Computed values

Compound	System	Theory	Remark	Bond length d(N-H) [Å]	N–S bond length to the adsorbate [Å]
NH2- and NH-covered beta-phase Si3N4(0001) (6.0 and 6.0 per nm², respectively)	surface N atom (bonded to 2 H, and to S of the adsorbate; 1.5 Å above the adsorbate-free surface's top heavy atom) beside reacted atomic S (turned into H2NS (with NH2 from the slab, on Si)), adsorbed at a surface density of 0.67 × 10¹⁴ per cm²	r2SCAN+rVV10	other products may be lower	1.01	1.77